Calculated properties

Task: estimate the TASK result for an N vacancy decorated with 2 H atoms in the interfacial region of SiO2 on the polar faces of Al0.25Ga0.75N (depth 1.3 Å in Al0.25Ga0.75N from interface 1 between metal-polar (0001) Al0.25Ga0.75N and SiO2) (remark: one site in one model; shallow levels aren't counted; the passivant doesn't stay bonded at the defect; the defect moves or rebonds away from this site; includes a wider rearrangement of the stack; its depth differs with its charge).
Answer: stable charge with the Fermi level at the VBM of Al0.25Ga0.75N 3 e and stable charge with the Fermi level at the CBM of Al0.25Ga0.75N -1 e

Task: estimate the TASK result for near-interfacial aluminum vacancy in the Al2O3/Al0.25Ga0.75N(0001) system (d = 3.4 Å from interface 1 into Al0.25Ga0.75N, (0001) Ga-face of Al0.25Ga0.75N abutting Al2O3, NN: 4 N) (remark: one site in one model; shallow levels aren't counted; the defect moves or rebonds away from this site).
Answer: stable charge with the Fermi level at the VBM of Al0.25Ga0.75N 3 e and stable charge with the Fermi level at the CBM of Al0.25Ga0.75N -3 e